Simulation summary

Q: What does GGA-PBEsol give for the band of the bend of H bonded to two Si (the lower in wavenumber of 2 such; one mode per cell) at the reacting site after the step H* + H* → H2(g) (with both atoms from the first of two neighbouring top atoms that aren't dimerised (SiH-H and SiH-H); each site atom also has an outer H) on H:Si(001)-2×1 (simulation cell of 2.4 nm²) (remark: not checked against measurements; the product may have lower forms; rough, from few k-points)?
A: The infrared intensity (per cell, summed over both in-plane directions) is 68 km/mol.